DFT results

* bare Mo(110) surface, bis(diethylamino)silane adsorbed, 10 Pa gas pressure, 1.12 nm² cell: transition-state theory on optB88-vdW//r²SCAN+rVV10 (remark: not checked against measurements; crowded by its periodic images) log10 of the equilibrium fractional coverage of the molecular (non-dissociated) precursor state at 250 °C, ignoring its reactions 0.0
* polar orthorhombic (Pca21) HfO2 with La on 3.12% of the cation sites and F on 1.56% of the anion sites, cell and ions relaxed to zero stress, single Hf31LaO63F SQS cell: DFT (r2SCAN) (remark: not checked against measurements) bulk modulus K (VRH) 215 GPa, shear modulus (Voigt–Reuss–Hill average) 113 GPa
* gas-phase oxidative addition of HCl to W(CO)5 to form WHCl(CO)5: ωB97M-V//ωB97X-D3(BJ) (remark: this method missed its lab check on activation energies) ΔH‡ (298 K, singlet path, vs. separated reactants) -29.8 kJ/mol
* the reaction Rh(CO)2* → Rh(CO)* + CO* on Rh(111): r²SCAN+rVV10//rev-vdW-DF2 (remark: this method puts whole depositions too far uphill; the slab's lower magnetic state isn't used) reaction energy with each species adsorbed separately 0.25 eV
* Mo2N (dimolybdenum nitride) [No. 141], randomly distributed Mo vacancies, c = 6.2/100 per lattice site, or 9% relative to Mo sites only: r²SCAN on PBEsol geometries (remark: the perfect host distorts too; even the perfect host changes shape in PBEsol, so it may not keep this structure) Fermi-level DOS per atom 0.45 states/(eV atom)
* monoclinic zirconium dioxide, Pd substituting for Zr (Pd_{Zr}), net charge -2 e: DFT (r2SCAN) net atomic charge from Bader analysis for one Zr atom 3.2 Å from the center of the defect 2.65 e, net atomic charge from Bader analysis for one O atom 3.2 Å from the center of the defect -1.31 e, Zr Bader charge (mean of 4 atoms, 3.6 Å from defect centre) 2.65 e, Zr Bader charge (mean of 2 atoms, 4.1 Å from defect centre) 2.65 e, net atomic charge from Bader analysis for one Zr atom 4.6 Å from the center of the defect 2.64 e
* the Ti-terminated C49 TiSi2(010) / 7 atomic planes of N-terminated rock-salt TiN(111) / Ti-terminated C49 TiSi2(010) junction, listed from the bottom up, matched at 3:5:3 surface cells, strained by up to 2.2%, close-packed rows parallel: LAK + Landauer transport (remark: the same calculation in r2SCAN missed its lab check on sharp joins of pure metals; an idealized interface; may not be converged; a lower structure may exist) resistance-area product 12.2 fΩ m², mean electron reflection probability 72.6 %, Landauer conductance divided by cross-sectional area 0.05945 ×10¹⁵ S/m²
* amorphous Ga2O3, O atom (bonded to 3 Ga at 1.88 to 1.90 Å) (the highest in coupling of 3 such), quenched, defect-free, sample ID 1: r²SCAN with semicore states (remark: such values missed their lab check; a learned potential made the glass) NQCC C_Q for ¹⁷O 6.14 MHz
* HfSi (hafnium monosilicide) [No. 62], (010) face, axes: 6.9 × 3.8 × 5.2 Å: RPBE//rev-vdW-DF2 (remark: not checked against measurements) surface energy 1.7 J/m^2
* Al-terminated θ-CuAl2(110) / 7 atomic planes of N-terminated rock-salt TiN(111) / Al-terminated θ-CuAl2(110) junction, layers given from bottom to top, coincidence supercell of 7:19:7 surface cells, strain ≤ 1.8%, close-packed directions rotated by 10° then 10° from one crystal to the next: DFT (r2SCAN) (remark: an idealized interface; a layer is distorted or partly rebuilt; a lower structure may exist) interface distance d_int between TiN and the bottom CuAl2 1.04 Å, minimum Al-N distance at the interface between the lower CuAl2 and the TiN 1.87 Å, minimum Al-Ti distance at the interface between the lower CuAl2 and the TiN 2.77 Å, minimum Cu-N distance at the interface between the lower CuAl2 and the TiN 2.01 Å, minimum Cu-Ti distance at the interface between the lower CuAl2 and the TiN 2.85 Å
* Si(110) with adsorbed H covering the rest of the surface, band of the wag of SiH2 bonded to two Si (one mode per cell) at the reacting site before the step Si2H5* → SiH* + SiH4(g) (at two bonded surface atoms (Si-Si2H5 and Si-H)), supercell cross-section 1.3 nm²: r²SCAN+rVV10 weight of the assigned motion in the band 75 %
* Si segregated at the Σ9 (114)[1-10] symmetric tilt grain boundary in bcc W, substitutional at a W site 1.3 Å from the GB plane, one solute per 0.85 nm²: DFT (r2SCAN) (remark: this method missed its lab check) E_seg relative to a substitutional site in bulk W (negative if bound) -0.84 eV
* OH-terminated α-Al2O3(0001) with 15.3 bridging OH nm⁻², band of the C-H stretch of CH bonded to two C and Hf (the higher in wavenumber of 2 such; 4 modes per cell) at the reacting site after the step O-H* + Hf(MeCp)2Me(OMe) → O-Hf(MeCp)2(OMe)* + CH4, supercell cross-section 1.4 nm²: r²SCAN+rVV10 (remark: the product may have lower forms) mean length of the bonds involved in the stretch 1.080 Å, Cartesian interatomic force constant along the bond 33.5 eV/Å²
* amorphous indium zinc oxide with an atomic In:Zn ratio of 1:1, O atom (bonded to 4 Zn; 3.99 Å from the defect) at interstitial H (charge -1; as a hydroxyl; nearest metals Zn at 2.4 Å, Zn at 2.6 Å, Zn at 2.7 Å, Zn at 2.7 Å and Zn at 2.9 Å): LAK on r²SCAN geometries (remark: such values missed their lab check; a learned potential made the glass; it may ionize in a larger cell; metals trap two of the electrons, and in HSE06 such forms are almost never as stable as charge +1; includes a lasting rearrangement of the glass) NQCC C_Q for ¹⁷O 1.06 MHz
* GaN (gallium(III) nitride) [No. 186], wurtzite-type, equal biaxial tensile strain parallel to (10-10), out-of-plane lattice parameter optimized: HSE06 on r²SCAN geometries (remark: past the first instability in r2SCAN; on a coarse k-mesh that may miss the band edges) band gap at the r2SCAN maximum stress 0.73 eV
* adatom of rhodium on the CsCl-type RhAl(211) surface terminated by both Al and Rh atoms, without surface reconstruction: RPBE (remark: not checked against measurements; this ideal face wouldn't be stable in equilibrium) effective formation energy with chemical potentials set by the stoichiometric bulk crystal at 300 °C 0.97 eV
* S replacing Co at the coincidence heterointerface of CoAl(110) and the Si-terminated (111) face of 3C-SiC, one solute per 0.90 nm² of interface, lattice-matched at 8:11 surface cells with a 12.4° twist, mismatch strain of 3.1% and -3.3% taken up by SiC: DFT (r2SCAN) (remark: this method missed its lab check; an idealized interface, with no sites tried inside the SiC; the host has moments that may be an artifact; the interface was relaxed in a higher electronic state; includes a transfer of charge that parted faces wouldn't have) ΔW_sep per solute atom (Rice-Wang), solute on the SiC fracture surface, negative for embrittlement -1.73 eV, W_sep(segregated) − W_sep(clean) per unit area, solute on the SiC fracture surface -0.31 J/m^2
* NiAs-type IrSb, r2SCAN lattice parameters and atomic positions: r²SCAN + Boltzmann transport with a constant mean free path (remark: not checked against measurements; the lattice has imaginary phonons at 295 K in one or more functionals) Δρ_⊥/ρ_0 (orbital, averaged over three axes, Bλ = 100 T·nm) 0.60 %, Δρ_⊥/ρ_0 (orbital, averaged over three axes, Bλ = 1000 T·nm) 20 %, orbital magnetoresistance with field parallel to current (average of three axes, B times mean free path = 100 T nm) 0.15 %, orbital magnetoresistance with field parallel to current (average of three axes, B times mean free path = 1000 T nm) 4.7 %
* the reaction 1.321 NbSi2(s) + NbBr5(g) → 0.4643 Nb5Si3(s) + 5/4 SiBr4(g): rev-vdW-DF2 (remark: this method missed its lab check, putting depositions too far uphill) ΔE_elec of reaction -0.17 eV, Gibbs free energy of reaction at 200 °C and 1 bar partial pressure of each gas -0.28 eV, Gibbs free energy of reaction at 300 °C and 1 bar partial pressure of each gas -0.30 eV, Gibbs free energy of reaction at 400 °C and 1 bar partial pressure of each gas -0.32 eV
* the reaction Ti(N(CH3)2)2(CH3)Cl* + H* → Ti(N(CH3)2)2Cl* + CH4* on Al-terminated Al3Ti(110): harmonic transition-state theory on rev-vdW-DF2 (remark: this method missed its lab check on barriers) log10 of the forward rate constant in site⁻¹ s⁻¹ at 200 °C and unit coverages 5.3, log10 of the forward rate constant in site⁻¹ s⁻¹ at 300 °C and unit coverages 6.8, log10 of the forward rate constant in site⁻¹ s⁻¹ at 400 °C and unit coverages 7.8, log10 of the site-normalized backward rate constant in s⁻¹ at unit coverages, 300 °C -2.3
* amorphous Al2O3 film with Mo(110) top and bottom electrodes and 6.2 × 10¹⁴ cm⁻² of extra oxygen, O atom (bonded to 2 Al at 1.75 to 1.83 Å and 1 Mo at 2.17 Å; bonded to the added Mo; 3.7 Å into the amorphous Al2O3 from the electrode's outer plane) at Mo on Al's site (1.9 Å into the amorphous Al2O3 from the electrode's outer plane) in a stack: LAK ΔSCF on r²SCAN geometries (remark: atoms' shifts narrowly missed their lab check; one small model of the interface; the stack has a lower, rebuilt form; includes a wider rearrangement of the stack; the oxide's binding energies are probably too high) O 1s core-level binding energy referenced to E_F and calibrated against one experimental peak 530.59 eV
* S-doped GaAs (F-43m, 6.9×10²⁰ cm⁻³, 3.12% of As sites substituted), periodically repeated neutral dopants, lattice constants fixed at the undoped r2SCAN values, no SOC: DFT (r2SCAN) (remark: not checked against measurements; the sampled k-points may miss some valleys) Fermi level position above the CBM 0.769 eV
* α-cristobalite SiO2(101) slab terminated by 4.9 single Si–OH groups per nm² of surface, etch step (*O)SiF3 + CH2F2(g) → *OCH2F + SiF4(g) (CH2F2 breaking the last Si-O back bond; once the site has reacted with 2 HF), supercell cross-section 1.63 nm²: r²SCAN+rVV10 (remark: not checked against measurements) pre-reaction adsorption energy (negative = favorable) -0.44 eV, E(separated products) − E(separated reactants) -0.02 eV, reaction energy E_rxn (separated reactants to separated products, best of the sites sampled) -0.12 eV, E(adsorbed products) − E(separated reactants) -0.56 eV, energy required to desorb the volatile reaction product 0.54 eV
* amorphous In-Ga-Zn oxide (In:Ga:Zn = 1:2:1), O atom (bonded to 2 Ga and 1 Zn; 3.35 Å from the defect) at interstitial H (charge -1; as a hydroxyl; nearest metals Ga at 2.5 Å, Ga at 2.6 Å, Ga at 2.6 Å, In at 2.7 Å and Ga at 3.4 Å): DFT (r2SCAN) (remark: not checked against measurements; a learned potential made the glass; metals trap two of the electrons, and in HSE06 such forms are almost never as stable as charge +1; includes a lasting rearrangement of the glass; without the cell's charged background, about 0.2 eV higher per unit of positive charge; with the core hole its sign may differ) initial-state ΔBE(O 1s) vs. the O mean in the defect-free film 0.19 eV, O 1s binding energy shift in the initial-state approximation, relative to the same atom without the defect 0.37 eV